Simulation summary

With r2SCAN+rVV10, we obtain for HfI4 adsorbed on methylated amorphous SiO2 (a model of SiOCH), with 2.8 Si-CH3 and 1.4 OH per nm² (1.45 nm² cell) (remark: one patch of a glass that a learned potential made; the slab may have a lower form) a shortest Hf–O distance between the molecule and the surface (Hf in the molecule, O in the surface) of 2.38 Å, a percentage elongation of the most stretched Hf-I bond of the adsorbate of 7 % and a net charge of the adsorbed molecule by Bader charge analysis of 0.03 e.

With ωB97M-V/C-PCM//B3LYP-D4, we obtain for the wet-etch step in which aqueous HF$_{2}$⁻ and NH$_{4}$⁺ together break the Si-O bond of the SiO$_{2}$ model Si(OSiH$_{3}$)$_{3}$-OH (3 extra explicit H2O, [preassociated etchant] = 1 M, associative alternative to the lowest-energy path found) (remark: this method missed its lab check) a Gibbs energy of activation at 25 °C taken as the largest increase from the reactants or any preceding minimum of 58.6 kJ mol⁻¹.

With r2SCAN meta-GGA, we obtain for a substitutional N impurity at the O site in baddeleyite-type hafnia (on O bonded to 3 Hf at 2.08 Å on average, magnetization 0 μB per cell at charge +3 and 1 μB per cell at charge +2, not the lowest-energy form at charge +3) (remark: one charge is never the lowest (negative U); a lower electronic state was found; one charge would lose its carrier to a band) a mass-weighted atomic displacement between the relaxed +3 and +2 charge states of 2.61 amu^½ Å and a maximum ionic displacement between the +3 and +2 charge states of 0.20 Å.

With HSE06 on r2SCAN geometries, we obtain for Te vacancy at the (111) intrinsic stacking fault in CdTe (cadmium telluride) (F$\bar{4}$3m) (charge state 0) (remark: not checked against measurements) a ΔE$_{seg}$ (site adjacent to the fault plane, nearest position, negative = segregation favored) of -0.013 eV.

Calculations on ZrVP (Pnma) (relaxed using the r2SCAN functional, b the shortest axis and c the longest) with r2SCAN + Boltzmann transport with a constant mean free path (remark: not checked against measurements) yield a transverse orbital magnetoresistance Δρ/ρ at Bλ = 100 T nm (averaged over three axes) of 3.5 %, a transverse orbital magnetoresistance Δρ/ρ at Bλ = 1000 T nm (averaged over three axes) of 99 %, a longitudinal orbital magnetoresistance Δρ/ρ at Bℓ = 100 T nm, averaged over three axes of 1.4 % and a longitudinal orbital magnetoresistance Δρ/ρ at Bℓ = 1000 T nm, averaged over three axes of 29 %.

Calculations on an O vacancy near the interface of amorphous ZrO2 on amorphous Al2O3 (2.0 Å into the amorphous Al2O3 from interface 2, at a site bonded to 3 Al + 1 Zr, Fermi level at the VBM of amorphous ZrO2, against O2 molecules) with HSE06 hybrid DFT (remark: one site in one model; not checked against measurements) yield an E$_{form}$(q = 0) of 6.09 eV.

Calculations on the gas-phase reaction GaI → Ga + I with a collision-limit estimate on CCSD(T)//PBE0-D3(BJ) (remark: not checked against measurements; spin-orbit coupling is treated only roughly) yield a log10 of the upper-bound first-order rate constant (s⁻¹) in the high-pressure limit at 200 °C of -21.8, a log10 of the upper-bound first-order rate constant (s⁻¹) in the high-pressure limit at 300 °C of -15.5 and a log10 of the upper-bound first-order rate constant (s⁻¹) in the high-pressure limit at 400 °C of -11.0.

Calculations on an In atom (bonded to 6 O at 2.12 to 2.24 Å) in amorphous mixed oxide of indium, gallium and zinc in the atomic proportions 2:1:2 (quenched structure 3, no defects) with r2SCAN with semicore states (remark: such values missed their lab check, which had only other elements; a learned potential made the glass) yield a ¹¹⁵In C_Q of -191 MHz.

Calculations on Ru(dmbd)(CO) adsorbed on Ru/Si-terminated CsCl-type RuSi(110) (dmbd: 2,3-dimethylbutadiene) with rev-vdW-DF2 (remark: this method missed its lab check) yield an E$_{f}$ (vs. Ru(s), CH$_{4}$(g), H$_{2}$O(g), H$_{2}$(g)) of 5.86 eV.

With r2SCAN+rVV10 on rev-vdW-DF2 geometries, we obtain for an ordered monolayer of the phosphonic acid C6H7O3P (R-PO(OH)2 → RPO3H* + H*, R = phenyl, H* on a surface anion) on alpha-phase Al$_{2}$O$_{3}$ with a clean exposed (0001) plane (surface density 2.56 molecules per nm², 1 in each cell) (remark: this kind of calculation missed its lab check; such changes were mostly too negative; protons moved, so the layer isn't quite the equation's product; includes a rearrangement of the surface) a surface-dipole contribution to the work function change on coating (vacuum-level step, no band bending) of -0.47 eV.

Calculations on Rh$_{6}$Sn$_{4}$B (P6$_{3}$/mmc) (after r2SCAN structural relaxation) with PBEsol + Boltzmann transport with a constant mean free path (remark: the same calculation in r2SCAN missed its lab check; a component's sign depends on the scattering that is assumed; so anisotropic that a polycrystal's value can lie far from the mean) yield a low-field Hall coefficient R$_{0}$ for H ∥ a at T = 295 K of 8.88 ×10⁻¹⁰ m³/C, an initial slope dρ_H/dB of the ordinary Hall resistivity at 295 K for B ∥ c (negative if electron-like) of 1.41 ×10⁻¹⁰ m³/C and a direction-averaged ordinary low-field Hall coefficient R$_{H}$ at 295 K (negative for electrons) of 6.39 ×10⁻¹⁰ m³/C.

With HSE06 ΔSCF on r2SCAN+rVV10 geometries, we obtain for a surface Zr atom (bonded to 6 O, and to O of the adsorbate; 1.8 Å below the adsorbate-free surface's top heavy atom) beside reacted H2O2 (split into HO2 (on Zr) and H (on O)) on hydroxylated monoclinic ZrO$_{2}$($\bar{1}$11) surface (4.5 bridging OH/nm²) (0.75 nm⁻² coverage) (remark: its lab check passed, but had no case like this; its calibration, in a metal, may not carry over; other products may be lower; less sure for a transition metal in a compound) a Zr 3d5/2 BE (vs. E$_{vac}$ of the adsorbate-free surface, one-point calibration to experiment) of 186.13 eV.

With r2SCAN meta-GGA, we obtain for NbRh (P2/m) (remark: not checked against measurements; the lattice has imaginary phonons at 295 K in one or more functionals) a S$_{F}$, summed over both spins of 39.3 Å⁻², a Fermi velocity averaged over the Fermi surface of 4.76 ×10⁵ m/s and a Fermi-level DOS per atom of 0.957 states/(eV atom).

Calculations on (100) cleavage through a layer of substitutional As on Si sites in Si (silicon) (Fd$\bar{3}$m) (As coverage 1.69 atoms nm⁻² or 1 per 4 primitive 1×1 cells, no net cell charge, cleavage through a 1.36 Å interlayer gap, As on the relaxed free surface after separation) with r2SCAN meta-GGA (remark: may be a surface state) yield an ionization energy from the highest occupied level of the As-containing surface of 5.20 eV.

With PBEsol on r2SCAN+rVV10 geometries, we obtain for La substituting for Ga at the 180° domain wall on (21$\bar{3}$0) in wurtzite GaN (IDB*, kink density 1 per 2.5 cells, wall displacement via kink migration, charge 0, wall coverage one defect per 87 Å²) (remark: not checked against measurements) a trapping energy of the defect at the domain wall, positive if attractive of 0.184 eV and an absolute difference in defect energy between the two domains of 0.000 eV.

Calculations on CH$_{2}$NH(a) → CH$_{2}$(a) + NH(a) on the nickel (111) surface with harmonic transition-state theory on RPBE//rev-vdW-DF2 yield a log10 of the rate constant of the forward reaction in s⁻¹ at 200 °C of 4.4, a log10 of the rate constant of the forward reaction in s⁻¹ at 300 °C of 6.0, a log10 of the rate constant of the forward reaction in s⁻¹ at 400 °C of 7.0, a log10 of the reverse rate constant in s⁻¹ at 300 °C, per site at unit coverages of 1.6 and a reactive sticking coefficient at 300 °C (log10) of -8.3.

With r2SCAN+rVV10//rev-vdW-DF2, we obtain for the reaction of adsorbed cyclo[C(CHCH$_{2}$)CCHCHCH] with adsorbed O to adsorbed cyclo[C(CHCH$_{2}$)CCCHCH] and OH on Ru(10$\bar{1}$5) (remark: the same calculation in rev-vdW-DF2 missed its lab check; the barrier may be too low, as DFT didn't follow the whole path) an E$_{a}$ relative to separately adsorbed reactants of 1.77 eV.

With optB88-vdW//rev-vdW-DF2, we obtain for the reaction Ir(cod)* → Ir* + cod* on Al/Ir-terminated IrAl(110) (cod: 1,5-cyclooctadiene) (remark: this method puts whole depositions too far uphill) a reaction energy at infinite separation of the adsorbed species of 1.39 eV.

Calculations on Mo on Ru's site in amorphous Ru50Zr50 (mean over sites) with PBEsol on r2SCAN geometries (remark: not checked against measurements; a learned potential made the glass; some hops differ from the host atom's; sites were chosen for an easy hop of the host's atom) yield a binding energy of the solute–V_Ru pair at neighbouring sites (positive = bound) of -0.09 eV.

With B2GP-PLYP-D3(BJ)//ωB97X-D3(BJ), we obtain for the gas-phase dissociation MoO2H2 → MoO2H + H (remark: not checked against measurements) a bond dissociation energy at 0 K of 3.00 eV.

Calculations on Sc-substituted polar orthorhombic ZrO$_{2}$ with Sc on 6.25% of cation sites and 1.56% of the O sites vacant to compensate it ((111) layer biaxially strained by +3%, one Zr$_{30}$Sc$_{2}$O$_{63}$ quasirandom cell, no configurational averaging) with r2SCAN+rVV10 (remark: the polar phase is strongly distorted) yield an average volume per cation of 34.94 Å3, a ⟨δ$_{polar}$⟩ of the anions from fluorite sites of 0.207 Å and a mean in-plane stress (tensile positive) of 7.2 GPa.

Calculations on an O atom (bonded to 1 In, 1 Ga and 1 Zn; 3.47 Å from the defect) at an O vacancy (charge 0; the missing O was bonded to 2 In and 2 Zn; nearest metals In at 2.1 Å, Zn at 2.1 Å, Zn at 2.6 Å, In at 3.2 Å and In at 3.5 Å) in amorphous In-Ga-Zn oxide (In:Ga:Zn = 4:2:3) with LAK on r2SCAN geometries (remark: such values missed their lab check; a learned potential made the glass; it may ionize in a larger cell; includes a lasting rearrangement of the glass) yield a nuclear quadrupole coupling constant C_Q of ¹⁷O of 4.47 MHz.

With DFT-LDA, we obtain for t-ZrO$_{2}$:Yb (P42/nmc) with 6.25% Yb on the cation sublattice and 1.56% charge-compensating V_O on the O sublattice (σ = 0, single SQS configuration, Zr$_{30}$Yb$_{2}$O$_{63}$) (remark: not checked against measurements; 4f levels left out) a calculated band-gap energy (counting any defect levels) of 3.9 eV.

Calculations on single Fe atom on freestanding 1T-SnS$_{2}$ monolayer with one S vacancy in the top S layer (at the saddle point for penetration through the sheet) with r2SCAN+rVV10 yield a deformation energy of the sheet of 3.90 eV.